Simulation summary

reaction HF* + O* → OH* + F* on Al-terminated θ-CuAl2(001) / rev-vdW-DF2 (remark: not checked against measurements) / energy of reaction with all species adsorbed separately: -0.93 eV
bare amorphous InGaZnO4, etch step (*F)2(*O)2(*OH)Zn → the surface without it + ZnF2(g) (ZnF2 leaving; once the site has reacted with 2 HF), 1.16 nm² cell / r2SCAN+rVV10 (remark: not checked against measurements; one patch of a glass that a learned potential made; other bonds change too) / overall reaction energy to the desorbed products: 3.05 eV
N2H4* → NH2NH* + H* on acac-precovered Ru(0001) (2.5 acac/nm²), 1.59 nm² cell, acac: acetylacetonate / optB88-vdW//rev-vdW-DF2 (remark: not checked against measurements) / energy of reaction with all species adsorbed separately: 0.22 eV
amorphous HfO2 surface with an OH density of 6.7 nm⁻², reaction OH* + MeSO3H → O3SMe* + H2O (MeSO3H = methanesulfonic acid), 1.19 nm² cell / ωB97M-V//r2SCAN+rVV10 (remark: not checked against measurements; one patch of a glass that a learned potential made) / adsorbed-product state energy with respect to the isolated reactants: -2.16 eV / annealed-surface reaction energy, separated reactants to separated products: -0.95 eV
OH-terminated α-Al2O3(0001) with a bridging-OH coverage of 15.3 per nm², reaction OH* + EtSH → SEt* + H2O (surface group's replacement), 1.37 nm² cell / RPBE//r2SCAN+rVV10 (remark: not checked against measurements; the product isn't quite the equation's) / net reaction energy including product desorption, from separated reactants to separated products: 1.88 eV / product-complex energy relative to the separated reactants (products adsorbed, not yet desorbed): 1.66 eV / desorption energy of the gas-phase product: 0.22 eV
phosphosilicate glass with one P to eight Si (modelled as Si32P4O74), reaction P=O + H2O → P(OH)-OH of one molecule with one P=O bond, mean over 3 typical bonds / r2SCAN on r2SCAN+rVV10 geometries (remark: the same calculation in r2SCAN+rVV10 missed its lab check on reaction energies; the glass is a bond-switching model) / reaction energy ΔE referenced to the isolated molecule and the bare glass, negative if favorable: 0.55 eV
amorphous SiC:H with a hydrogen content of 42 at.% (simulation cell Si40C44H60), reaction Si-Si + HF → Si-F + H-Si of one molecule with one Si-Si bond, mean over 3 typical bonds / r2SCAN+rVV10 (remark: this method missed its lab check on reaction energies; the glass is a bond-switching model; many such bonds gave no path; at some sites the attacked bond doesn't fully break) / reaction energy ΔE referenced to the isolated molecule and the bare glass, negative if favorable: -0.15 eV
bare (100) face of TiN, reaction InCp → C5H4In* + H* (by C-H scission, on the surface's metal atoms; InCp = (cyclopentadienyl)indium), 1.16 nm² cell / r2SCAN+rVV10 (remark: not checked against measurements; its electronic state is in doubt) / adsorbed-product state energy with respect to the isolated reactants: -0.07 eV